Simulation summary

DFT-PBEsol gives CsRbSb2STe3 [P1] a m_e* of 0.53 m_e. HISS+SOC gives ZrNiGe [P-62m] a density of states within about 0.2 eV of the Fermi energy of 0.249 states/eV per atom. DFT-r2SCAN predicts that Ta2AlC MAX phase [P6_3/mmc] (biaxial ε_∥ = -3%, (11-20) plane) has a perpendicular strain ε_⊥ along the (11-20) normal of 2.460 %. DFT-HSE06 gives NbGaN2 [P3m1] a C44 of 17.59 GPa. DFT-PBEsol gives ZrIn2Si [I4/mmm] a cell volume per atom of 20 Å³/atom. DFT-HSE06 predicts that ScPd2Zn [P4/mmm] has a minimum optical phonon frequency ω_min at the Γ point (imaginary modes negative) of 112.6 1/cm. PET-OMAD-S (machine-learned potential) gives Al6P2AsSb3 [P3m1] (+1.5% biaxial strain in the (11-20) plane) a total energy per atom referenced to zero strain of 4.150 meV/atom and a mean in-plane stress (negative in compression) of 1.746 GPa. SevenNet-0 (machine-learned potential) predicts that TiNbGe2As2 [P4mm] has a G_Hill of 44.75 GPa, an isotropic Young's modulus in the Voigt–Reuss–Hill (VRH) scheme of 119.9 GPa, a C11 of 179.6 GPa, a C12 of 113.7 GPa, a C13 of 79.12 GPa and a C33 of 220.6 GPa. DFT-r2SCAN predicts that SrCaNiGa [R3m] has a basal-plane resistivity due to electron-phonon scattering at 300 K of 24.15 uOhm cm, a ρ_ph(300 K) along c of 38.04 uOhm cm, a λ of 0.489 and an electron mean free path at 300 K of 5.924 nm. SevenNet-0 (machine-learned potential) gives InGaAlVAs4 [Pm] (+1.6% strain applied along the [100] axis) (remark: without LO-TO splitting) a highest Γ-point phonon frequency of 287 1/cm. AM05 predicts that CaZnAgSi2 [I-4m2] has a calculated band gap of 0.0 eV. DFT-HSE06 predicts that Ca3AsF3 [P2_1/m] (remark: doubtful) has a directional harmonic mean hole mass ⟨1/m_h*⟩⁻¹ of 0.790 m_e. r²SCAN+SOC gives Mo2Ge3 [I4/mmm] a ΔE_f of 0.1 eV/atom. DFT (LDA) predicts that Ba3In4O9 [R-3] (remark: doubtful: it includes the strain energy of another functional's geometry) has a ΔE_f of -2.3 eV/atom. DFT-HSE06 gives K2TlVSe4 [I-42m] (+1% strain applied along the [001] axis) a mean strain normal to the load axis of -0.143 %. r²SCAN+SOC gives HfNb2WP4 [Pmm2] a density of states within about 0.2 eV of the Fermi energy of 0.320 states/eV per atom.